Within HISS, NbW4 (I4/m) is found to have a computed bandgap energy of 0.0 eV.
Within PBEsol, Sr3Ca3PbS8 (R-3m) (remark: without LO-TO splitting) is found to have a top zone-centre optical mode of 262 cm^-1.
Sc9HfZr2 (Immm) was studied in PBEsol, where its electronic DOS in a window of about ±0.4 eV centered on the Fermi energy equals 1.467 states/eV per atom, its Voigt–Reuss–Hill shear modulus equals 32.45 GPa, its E_Hill equals 83.61 GPa, its maximum phonon frequency at Γ (simulation cell) equals 208.1 cm^-1, its mixing energy relative to Sc3Zr and Sc3Hf in the I4/mmm structure equals 0.061 meV per atom and its Hill-averaged Poisson ratio equals 0.288.
γ-indium monoselenide (+3% uniaxial strain along [1-100]) was studied in HSE06+D3(BJ), where its computed bandgap energy equals 0.9 eV. Experimentally, unstrained InSe (γ, R3m) has a band gap of 1.25 eV (single crystal, 298 K, PL peak energy, exfoliated multilayer flake about 20 nm thick, photoluminescence).
Within MACE-MPA-0 (machine-learned potential), Nd2PSb (P4/mmm) (remark: not the ground state) is found to have a K_0 of 62 GPa.
CaLaCdCu (F-43m) was studied in HSE12, where its computed bandgap energy equals 0.0 eV.
Within PET-MAD-S 1.6+D3(BJ) (machine-learned potential), germanium disulfide (P42/nmc) is found to have an energy per atom referenced to the I-42d structure of 21.68 meV per atom.
Within PBEsol, RbYS2 (R-3m) is found to have a lowest zone-center optical phonon frequency (negative if imaginary) of 78.34 cm^-1, an average lattice thermal conductivity at 300 K of 4.226 W/mK, a lattice thermal conductivity perpendicular to the c axis at 300 K of 4.798 W/mK, a phonon thermal conductivity along the c-axis at 300 K of 3.081 W/mK and an orientation-averaged phonon thermal conductivity at 300 K for isotopically pure material of 4.267 W/mK.
Within r2SCAN, Sc3As2S (P-3m1) (+3.6% biaxial strain in the (0001) plane) is found to have a cell volume per atom of 21 Å³ per atom.
In4N3Sb (Pm) was studied in GAM, where its electronic DOS in a window of about ±0.2 eV centered on the Fermi energy equals 0.160 states/eV per atom.
ZnAl2HfO6 (R3) was studied in PBEsol, where its cell volume per atom equals 10 Å³ per atom.
Within LDA, CdPtSn (F-43m) is found to have a cell volume per atom of 21 Å³ per atom.